Task: estimate the r2SCAN result for the (111) surface of Ga3Mn (#136).
Answer: surface energy 1.1 J/m^2

Q: What does r2SCAN give for the (110) surface of Ruddlesden–Popper Ti2Sr3O7?
A: The surface energy is 1.1 J/m^2.